Simulation summary

When a GaIn₄AsSb₄(100) slab (I-4m2, #119) (6.7 Å film) is calculated with r²SCAN, the conduction band minimum below the vacuum level is 4.4 eV. When a TiHfSe₄(110) slab (Imma, #74) (7.7 Å film) is calculated with HISS, the conduction band minimum below the vacuum level is 5.0 eV. When a (100) film of KNa2VSe4 (about 11 Å thick (on the ordered crystal's own axes), with S for the outermost Se) is calculated with GGA-PBEsol, the conduction band minimum below the vacuum level is 4.5 eV. When a WSi₃C₄(010) slab (Cm, #8) (6.2 Å film) is calculated with GGA-PBEsol, the conduction band minimum below the vacuum level is 4.6 eV. We ran r²SCAN on a GaIn₂As₂Sb(100) slab (I-4m2, #119) (4.3 Å film) and found that its conduction band minimum below the vacuum level is 4.0 eV. We ran rev-vdW-DF2 on a nanosheet of CuC₄NH₃I (P-1, #2) (1 layer) and found that its conduction band minimum below the vacuum level is 3.8 eV. When the (010) surface of RbLiCdS2 (C2/m) (8.4 Å film) is calculated with HSE06, the conduction band minimum below the vacuum level is 2.4 eV. We ran GGA-PBEsol on an actinium oxychloride(100) slab (P4/nmm, #129) (4.2 Å film) and found that its conduction band minimum below the vacuum level is 2.1 eV. When a Zr₂N₂Te(11-20) slab (P6₃/mmc, #194) (7.3 Å film) is calculated with HISS, the conduction band minimum below the vacuum level is 4.3 eV. We ran HSE06 on the (11-20) surface of YAgSe2 (P-3m1) (12.1 Å film) and found that its conduction band minimum below the vacuum level is 3.5 eV. We ran SCAN+rVV10 on the (100) surface of SrMgSn (Pnma) (8.1 Å film) and found that its conduction band minimum below the vacuum level is 4.1 eV. When a nanosheet of TiZr₂S₆ is calculated with MS2, the conduction band minimum below the vacuum level is 5.5 eV. When a SnMgNa₂Se₄(100) slab (I-4, #82) (17.2 Å film) is calculated with HISS, the conduction band minimum below the vacuum level is 3.9 eV. When a BiLaO₂Se(010) slab (P2₁/m, #11) (4.1 Å film) is calculated with HSEsol+SOC, the conduction band minimum below the vacuum level is 2.2 eV. When a nanosheet of Pt₂SSe₂Te (P2₁, #4) (3 layers) is calculated with rVV10 (remark: doubtful), the conduction band minimum below the vacuum level is 5.2 eV. When a neutral Br vacancy defect in a sheet of yttrium tribromide (32-atom cell) is calculated with HSE06 (remark: doubtful: the cell's symmetry or starting geometry may have kept it from a lower structure), the conduction band minimum below the vacuum level is 3.2 eV.